compound  symmetry  theory  result
Zn3AsTe2 (100) surface  Cmc2_1, no. 36  r2SCAN  work function 5.63 eV
CuSb4I11Br8Cl24  P-1, no. 2  HSE06  calculated energy band gap 1.75 eV
α-gallium germanium telluride  -  r2SCAN+rVV10  E_form -0.28 eV per atom
Ti2IrO6  P42/mnm  r2SCANh  net spin moment 0.00 Bohr magnetons per atom
YPd  Pnma  r2SCAN  shear modulus 28 GPa; modulus of elasticity 76 GPa
CsCuHfSe3  Pnma, no. 62  r2SCAN+rVV10  E_form -1.31 eV per atom
TlVO3  Pbcm  HSE06  calculated energy band gap 4.03 eV
1T-chromium diselenide  -  r2SCAN+rVV10  volume 20.3 Å3/atom